compound & symmetry & theory & result \\
\hline
Sr4CuAuBi2 & P4/mmm & r2SCAN & cell volume per atom 31.5 Å^3/atom \\
Fe2Co3Al & P-3m1 & MACE-MPA-0 (machine-learned potential) & bulk modulus B0 214 GPa \\
Mg4Sn3S7 & Imm2 & PBEsol & cell volume per atom 20.4 Å^3/atom \\
Ge2N2O & Cmc21 & HSE06 & computed bandgap energy 4.53 eV \\